Simulation summary

We ran GGA-PBE on orthorhombic magnesium heptaboride (MgB7) (No. 65) and found that its heat of formation is 0.04 eV atom⁻¹. We ran r2SCAN+rVV10 on tetragonal SnMn2Ba2As4 (No. 115) and found that its heat of formation is -0.87 eV atom⁻¹. When orthorhombic Sn3Mn2Ti3 (No. 63) is calculated with r2SCAN meta-GGA, the heat of formation is -0.21 eV atom⁻¹. We ran r2SCAN+U on monoclinic FeMnF6 (No. 14) and found that its heat of formation is -2.68 eV atom⁻¹. We ran r2SCAN meta-GGA on tetragonal AlScC (No. 129) and found that its heat of formation is -0.51 eV atom⁻¹. We ran HSE06 hybrid DFT on triclinic RuP3 (No. 2) and found that its heat of formation is -0.71 eV atom⁻¹. We ran r2SCAN+rVV10 on tetragonal ScBiO2Cl2 (No. 99) and found that its heat of formation is -2.33 eV atom⁻¹. We ran r2SCAN+U on Ba8Co6Nb2O23 (P1) and found that its heat of formation is -2.39 eV atom⁻¹. When ThTcB4 (Cmmm) is calculated with r2SCAN meta-GGA, the heat of formation is -0.64 eV atom⁻¹. When cubic chromium (Cr) (No. 229) is calculated with GGA-PBE, the heat of formation is 0.00 eV atom⁻¹. We ran r2SCAN meta-GGA on tetragonal AlPt4Si (No. 129) and found that its heat of formation is -0.85 eV atom⁻¹. We ran r2SCAN+rVV10 on rhombohedral LuAsO3 (No. 160) and found that its heat of formation is -2.59 eV atom⁻¹. We ran r2SCAN+rVV10 on orthorhombic MgCs2I4 (No. 40) and found that its heat of formation is -1.54 eV atom⁻¹. We ran r2SCAN+rVV10 on cubic Tl3NbPo4 (No. 217) and found that its heat of formation is -0.19 eV atom⁻¹. We ran r2SCAN+rVV10 on triclinic AgSbF9 (No. 1) and found that its heat of formation is -1.70 eV atom⁻¹. We ran r2SCAN meta-GGA on NaHfReH6 (F-43m) and found that its heat of formation is -0.35 eV atom⁻¹. We ran r2SCAN meta-GGA on Ta2Cr3Si (P63/mmc) and found that its heat of formation is -0.28 eV atom⁻¹. When LuCu2ScS4 (P3m1) is calculated with HSEsol, the heat of formation is -1.55 eV atom⁻¹. When Rh2VSn (Fm-3m) is calculated with GGA-PBE, the heat of formation is -0.30 eV atom⁻¹. We ran r2SCAN+rVV10 on monoclinic AlCsS2 (No. 15) and found that its heat of formation is -1.56 eV atom⁻¹. We ran GGA-PBE on tetragonal Mn2CuLi3S4 (No. 111) and found that its heat of formation is -0.87 eV atom⁻¹. When rhombohedral IrNaO3 (No. 148) is calculated with r2SCAN+rVV10, the heat of formation is -1.19 eV atom⁻¹. When rhombohedral Cr7In2Co2S16 (No. 160) is calculated with HSE06 hybrid DFT, the heat of formation is -0.92 eV atom⁻¹. When EuAl2H8 (I-4) is calculated with r2SCAN meta-GGA, the heat of formation is -0.23 eV atom⁻¹.